{"formula": "the gas-phase reaction Se(CF3)Cl → SeCl + CF3", "xc": "a collision-limit estimate on CCSD(T)//PBE0-D3(BJ)", "remark": "not checked against measurements", "log10 of an upper bound on the high-pressure rate constant in s⁻¹ (200 °C)": -9.0, "log10 of an upper bound on the high-pressure rate constant in s⁻¹ (300 °C)": -4.3, "log10 of an upper bound on the high-pressure rate constant in s⁻¹ (400 °C)": -0.9}
{"formula": "gas-phase reaction B(OtBu)3 → B(OtBu)2 + OtBu", "xc": "a collision-limit estimate on ωB97M(2)//PBE0-D3(BJ)", "remark": "not checked against measurements", "log10 of an upper bound on the high-pressure rate constant in s⁻¹ (200 °C)": -40.3, "log10 of an upper bound on the high-pressure rate constant in s⁻¹ (300 °C)": -29.5, "log10 of an upper bound on the high-pressure rate constant in s⁻¹ (400 °C)": -21.9}
{"formula": "gas-phase reaction BI → B + I", "xc": "a collision-limit estimate on ωB97M-V//PBE0-D3(BJ)", "remark": "not checked against measurements", "log10 of an upper bound on the high-pressure rate constant in s⁻¹ (200 °C)": -20.2, "log10 of an upper bound on the high-pressure rate constant in s⁻¹ (300 °C)": -14.0, "log10 of an upper bound on the high-pressure rate constant in s⁻¹ (400 °C)": -9.6}
{"formula": "gas-phase reaction TaFCl4 → TaFCl3 + Cl", "xc": "a collision-limit estimate on ωB97M(2)//PBE0-D3(BJ)", "remark": "not checked against measurements", "log10 of an upper bound on the high-pressure rate constant in s⁻¹ (200 °C)": -23.4, "log10 of an upper bound on the high-pressure rate constant in s⁻¹ (300 °C)": -16.2, "log10 of an upper bound on the high-pressure rate constant in s⁻¹ (400 °C)": -11.2}